Simulation summary

Within r2SCAN, monoclinic SnMgNa2Si4O12 in C2 is found to have a compression modulus of 112 GPa.